Computed values

| crystal | space group | theory | remark | result |
|---|---|---|---|---|
| CrWPN | #156 | PET-OMat-S (machine-learned potential) | - | elastic constant C44 178.5 GPa; highest zone-centre vibration of the computed cell 497.8 cm⁻¹; energy of mixing from WCrN2 and WCrP2 in the P3m1 structure 137.1 meV/atom; Poisson's ratio (Hill average) 0.248; longitudinal speed of sound in a polycrystal 6.374 km/s; transverse speed of sound in a polycrystal 3.691 km/s |
| Cd4YSbS4 | #123 | MACE-MPA-0 (machine-learned potential) | - | elastic constant C44 12.84 GPa; highest zone-centre vibration of the computed cell 273.9 cm⁻¹ |
| ZnCdO2 | #156 | SevenNet-0 (machine-learned potential) | - | elastic constant C44 20.20 GPa; Poisson's ratio (Hill average) 0.390; longitudinal speed of sound in a polycrystal 4.852 km/s; transverse speed of sound in a polycrystal 2.061 km/s; elastic Debye temperature 283.8 K |
| TaSiC2 | P3m1 | PET-OMAD-S (machine-learned potential) | - | elastic constant C44 52.13 GPa; Poisson's ratio (Hill average) 0.317 |
| Al3MgSi8 | #166 | PET-OMat-S (machine-learned potential) | - | elastic constant C44 22.91 GPa; highest zone-centre vibration of the computed cell 403.0 cm⁻¹; energy of mixing from MgSi2 and AlSi2 in the R-3m structure 16.66 meV/atom; Poisson's ratio (Hill average) 0.313; longitudinal speed of sound in a polycrystal 6.514 km/s; transverse speed of sound in a polycrystal 3.401 km/s |
| Cd2AsCl | #160 | PET-MAD-S 1.6 (machine-learned potential) | - | elastic constant C44 8.15 GPa; Poisson's ratio (Hill average) 0.349; longitudinal speed of sound in a polycrystal 3.223 km/s; transverse speed of sound in a polycrystal 1.552 km/s; elastic Debye temperature 168.6 K |
| Al2Ga2ScLu3O12 | #146 | SevenNet-0 (machine-learned potential) | - | elastic constant C44 74.71 GPa; highest zone-centre vibration of the computed cell 674.3 cm⁻¹ |
| CdHg2STe2 | P3m1 | DFT-PBE | doubtful | elastic constant C44 11.93 GPa; Poisson's ratio (Hill average) 0.356; longitudinal speed of sound in a polycrystal 2.868 km/s; transverse speed of sound in a polycrystal 1.356 km/s; elastic Debye temperature 141.7 K |
| Cd4CaSrSb4 | #164 | PET-MAD-S 1.6 (machine-learned potential) | - | elastic constant C44 16.67 GPa; highest zone-centre vibration of the computed cell 171.9 cm⁻¹ |
| Ti2SiGe | #187 | PET-OMat-S (machine-learned potential) | - | elastic constant C44 100.3 GPa; Poisson's ratio (Hill average) 0.334 |
| Co9MoNbTa | #160 | SevenNet-l3i5 (machine-learned potential) | - | elastic constant C44 54.01 GPa; highest zone-centre vibration of the computed cell 278.6 cm⁻¹; energy of mixing from Ta2MoCo9 and Nb2MoCo9 in the R3m structure 3.972 meV/atom |
| Al6NiRu | #187 | PET-OMat-S (machine-learned potential) | - | elastic constant C44 44.31 GPa; Poisson's ratio (Hill average) 0.338; longitudinal speed of sound in a polycrystal 6.469 km/s; transverse speed of sound in a polycrystal 3.200 km/s; elastic Debye temperature 433.1 K |